Calculated properties

DFT-PBE predicts that the monoclinic Li2SO4(001) surface (8.0 Å thick film) has a conduction band minimum below the vacuum level of 1.3 eV. PBE+D3(BJ) gives trigonal SnSSe (P3m1, #156) a lattice constant a of 3.752 Å, a cell parameter along the c axis of 11.85 Å, a density of 5.283 g/cm³, a mean nearest-neighbour distance of 2.642 Å and a mean spacing of neighbouring layers of 5.923 Å.